First-principles data

wurtzite HgSe(10-10) surface (space group P63mc), d_slab = 15.1 Å | DFT-PBEsol | surface energy 0.17 J m-2
rhombohedral YAlN2 (space group R-3m), Hg_Y, 1 of 7 replaced | PBE0 | theoretical maximum gap around the Fermi energy 1.909 eV | theoretical electronic gap between occupied and empty levels 0.000 eV
hexagonal NbW2MoS8 (space group P-6m2) | PBE+D3(BJ) (remark: doubtful) | electronic density of states near the Fermi level (within about 0.4 eV) 0.187 states/eV per atom
rhombohedral B4N3P (space group R-3m) | HSE06@PBE | theoretical minimum vertical band gap 3.946 eV
cubic ordered Mg2Sn0.5Si0.5O4 (space group F-43m), Ga_Mg, 1 of 8 replaced | DFT-PBE | substitution energy E_sub 3.69 eV
ordered Zr0.5Ti0.5Si, thin film exposing the (100) face, slab thickness of about 10 Å, indexed in the ordered cell, Zr atoms nearest the surface replaced with Hf | DFT-PBEsol | electronic density of states near the Fermi level (within about 0.2 eV) 0.569 states/eV per atom
cubic TiRuAgAl(110) surface (space group F-43m), d_slab = 4.4 Å | DFT-PBEsol | WF 4.37 eV
Zr2Hf2C3N (space group I4/mmm) | PET-OMAD-S (machine-learned potential) | atomic volume 12.2 A^3/atom
tetragonal Ru3Ag(110) surface (space group P4/mmm), d_slab = 5.7 Å | DFT-PBEsol | WF 4.83 eV
Zr8N8Cl6IBr, sheet | DFT-PBE (remark: doubtful) | E_vac − E_VBM 6.57 eV
MoVS4 (space group P-6m2), neutral S vacancy (next to 3 Mo), 24-atom cell | PBE+D3(BJ) | mean outward displacement of first-shell atoms from the defect site -0.021 angstrom | maximum atomic displacement in the host lattice 0.038 angstrom
orthorhombic Rb2PdTe2 (space group Immm) | DFT (LDA) | atomic volume 32.7 A^3/atom
trigonal BAs (space group P3m1), freestanding sheet, 3 layers thick | rev-vdW-DF2 | conduction-band effective mass 0.28 m₀
defect stannite ZnIn2Se4 (space group I-42m) | DFT-PBE | a 5.859 angstrom | unit-cell parameter c 11.54 angstrom [measured: a = 5.71, c = 11.449 Å (defect zincblende, MgIn2Te4 type)]
monoclinic ordered In0.2Ga0.6Al0.2P0.2As0.8 (space group Cm) | DFT-r2SCAN | average distance d_avg from Ga to the 4 nearest atoms 2.446 angstrom | average distance d_avg from In to the 4 nearest atoms 2.605 angstrom
Ba5Sn3 (space group Fmmm), As substituting for Sn (8-fold site), 1 in 12 | DFT-PBEsol | a 12.51 angstrom | lattice parameter b 12.49 angstrom | unit-cell parameter c 16.75 angstrom | average distance from the impurity site to the 8 nearest atoms 3.555 angstrom | relative change in volume per atom -1.699 %
MgCuAl2 (space group Cmcm) | DFT-PBE | electronic density of states near the Fermi level (within about 0.2 eV) 0.282 states/eV per atom
Ag5PS4 (space group Cmc21) | DFT-PBEsol | atomic volume 19.4 A^3/atom
ordered Sb2S0.5Se2.5, neutral V_Se (site 1 of 3) in a sheet, periodic cell with 20 atoms | DFT-HSE06 | E_vac − E_CBM 4.62 eV
trigonal Co2NiCu2 (space group P3m1), Li_Cu (site 4 of 4), 8.33% Li-doped | DFT-PBEsol | a 2.472 angstrom | unit-cell parameter c 20.31 angstrom | average distance from the impurity site to the 12 nearest atoms 2.506 angstrom | relative change in volume per atom -0.043 %
Al5PAs4 (space group R3m), (11-20) surface, 8.0 Å film | WC | E_vac − E_CBM 4.29 eV
NbW3 (space group P4/mmm), neutral Nb vacancy, 32-atom cell | DFT-PBEsol | mean outward displacement of first-shell atoms from the defect site -0.045 angstrom | maximum atomic displacement in the host lattice 0.045 angstrom
cotunnite-type CaF2(010) surface, d_slab = 8.9 Å | PET-MAD-S 1.6 (machine-learned potential) | surface energy 0.77 J m-2 [measured: CaF2 (Fm-3m): surface energy 0.45 J/m² (experimental)]
orthorhombic CaBi2(001) surface (space group Cmcm), d_slab = 6.8 Å | optB88-vdW | electronic density of states near the Fermi level (within about 0.2 eV) 1.011 states/eV per atom